Simulation summary

At the LAK on r²SCAN geometries level, an In atom (bonded to 6 O; to 5 O without the defect; 2.63 Å from the defect) at interstitial H (charge -1; as a hydroxyl; nearest metals Zn at 2.6 Å, In at 2.6 Å, In at 2.7 Å, Ga at 3.0 Å and In at 3.4 Å) in amorphous InGaZnO4 generated with a cooling rate of 270 K/ps (remark: such values missed their lab check, which had only other elements; a learned potential made the glass; metals trap two of the electrons, and in HSE06 such forms are almost never as stable as charge +1) shows a quadrupole coupling C_Q of ¹¹⁵In of 62 MHz.